Simulation summary

Co₉Ni₇H₄ in #164 by PBEsol+DMFT at 600 K with a fixed double counting => smaller of the magnetic-ion shares of the valence and conduction band edge states in DMFT, taken as 0 when no gap exists or a wide band sets it 0.0 %
ZrCoSn in #189, double counting: fixed, kelvin: 600 by PBEsol+DMFT at 600 K with a fixed double counting => smaller of the magnetic-ion shares of the valence and conduction band edge states in DMFT, taken as 0 when no gap exists or a wide band sets it 0.0 %